First-principles data

When the transition state of the gas-phase insertion Ni(tmeda)Cl2 + SiF2 → Ni(SiClF2)(tmeda)Cl (singlet path; tmeda: tetramethylethylenediamine) is calculated with ωB97X-D3(BJ) (remark: spin-contaminated), the Ni···Cl separation in the bond undergoing cleavage is 2.27 angstrom, the Ni-Cl Mayer bond order (breaking bond) is 0.65, the forming Ni–Si bond length is 2.96 angstrom, the Mayer bond order of the forming Ni-Si bond is 0.20, the forming Si–Cl bond length is 2.55 angstrom and the Mayer bond order of the forming Si-Cl bond is 0.40.